Computed values

WGaP in C2, #5 / r²SCAN / formation energy per atom: 0.00 eV/atom
Ge3Si3C4 in Imm2 / HSE (remark: doubtful: it includes the strain energy of another functional's geometry) / formation energy per atom: 0.34 eV/atom
Al4Si2SeS in P1, #1 / HSE / formation energy per atom: -0.36 eV/atom
Li2HgSiSe4 in Ama2, #40 / r²SCAN / formation energy per atom: -0.84 eV/atom